DFT results

| Formula | Space group | Functional | Surface energy σ [J/m^2] |
|---|---|---|---|
| cubic PtScAs(110) surface | F-43m | r2SCAN | 1.43 |
| monoclinic IrSr<sub>3</sub>O<sub>6</sub>(11-1) surface | P2<sub>1</sub>/c | r2SCAN | 1.09 |